Compound; Space group; System; Functional; Remark; Axial ⁹¹Zr hyperfine coupling b (A∥ = a + 2b) [MHz]
monoclinic ZrO2; P2_1/c; nearest-neighbor F_O–F_O pair, charge +1, spin 1/2, on the O site with 3 Zr at a mean 2.09 Å and the O site with 3 Zr at a mean 2.09 Å, about C1 symmetry, nucleus: Zr with 7 O at 2.05 to 2.25 Å, 3.34 Å from the atom with the most spin; DD-PBE0 on HSE06 geometries; "hardly checked against measurements for such a metal; the orbital term is left out, and may be large; the isotropic part lacks core polarization"; 0.96